Computed values

Task: estimate the r2SCAN+rVV10 result for the perovskite compound SrHfO₃ ((111) film at 0% biaxial strain, space group Pnma, pseudocubic axes a ≤ b ≤ c) (remark: this method missed its lab check; r2SCAN+rVV10 missed a lab check of how strain shifts anatase's soft mode).
Answer: relative contribution of the soft mode to the lattice dielectric constant along b 0.15 and fraction of the c-axis ionic permittivity due to the soft mode 0.15